Computed values

- GaNi4La in P-6m2: GGA-PBEsol average DOS within approximately ±0.4 eV of the Fermi level 0.687 states/eV per atom
- (101) NiW surface in P4/mmm, 10.8 Å film: PW91 γ_surf 2.56 J/m²
- Sn4S7Se in P1, tellurium incorporated on the sulfur sublattice (Te(S)) (site 4 of 7), 1 in 14: HSE06@PBE calculated widest gap in the density of states around EF 1.383 eV, calculated HOMO-LUMO gap 1.383 eV
- Cd2Br3Cl, two-dimensional crystal: GGA-PBE calculated VBM–CBM gap 3.30 eV